Pt, (110)-oriented surface, 12.5 Å slab by PBEsol → specific surface energy 2.28 J/m²; vs expt.: Pt (Fm-3m): mean surface energy 2.28 J/m² (polycrystal)
TaWMo₂S₈ (P-6m2), neutral S(Mo) center, 36-site supercell by PBE+D3(BJ) → average DOS within approximately ±0.4 eV of the Fermi level 0.283 states/eV per atom
ordered Hf₀.₅Zr₀.₅O₂ (I-4m2), (100)-oriented surface, 4.0 Å slab by PBE (remark: doubtful: it includes the strain energy of another functional's geometry) → specific surface energy 0.80 J/m²
ordered InSb₀.₅As₀.₅ (Cm) by PBEsol → heat of formation -0.13 eV atom⁻¹